- GeSiC2 (space group #115): PBE m_e* 0.31 mₑ